Calculated properties

Calculations on InI (space group Cmcm) with HSE06@PBE yield a calculated lowest direct band-gap energy E_dir of 1.816 eV. With HSE06@PBE, we obtain for kyawthuite (BiSbO4) (space group C2/c) (+2% biaxial strain in the (001) plane, other dimensions held) (remark: doubtful: the k-points may have missed a band edge, or a crossing of bands) a calculated lowest direct band-gap energy E_dir of 4.050 eV. Experiment gives unstrained AuITe (P21/c) an optical gap of 0.9 eV (approximate value, spectral reflectance). With PBE0@PBE, we obtain for monoclinic AuITe (space group P21/c, no. 14) (+1.5% biaxial strain in the (010) plane) a calculated lowest direct band-gap energy E_dir of 2.128 eV. With GW (G0W0 from PBE), we obtain for tetragonal Ba2O6SnTi (space group P4/mmm, no. 123) a calculated lowest direct band-gap energy E_dir of 3.087 eV.